DFT results

| Compound | Symmetry | Theory | Static dielectric constant |
|---|---|---|---|
| NbTaO2N2 | C2/m | DFT-r2SCAN | 39.1 |